{"formula": "RuP4", "sg": "P41212", "case": "temperature: 600, grain: 50", "xc": "Boltzmann equation in r2SCAN", "direction-averaged lattice contribution to the thermal conductivity at 600 K from Boltzmann transport theory at the r2SCAN level [W/mK]": 7.45, "lattice thermal conductivity along the least conductive direction at 600 K (BTE, r2SCAN) [W/mK]": 7.25, "r2SCAN Boltzmann-transport lattice thermal conductivity anisotropy (highest/lowest direction) at 600 K": 1.04, "average frequency-normalised phonon linewidth at 600 K (Boltzmann transport, r2SCAN) [%]": 1.06, "off-diagonal share of the lattice thermal conductivity at 600 K from r2SCAN Boltzmann transport [%]": 4.34, "average lattice thermal conductivity at 600 K for a grain size of 50 nm (BTE, r2SCAN) [W/mK]": 4.24}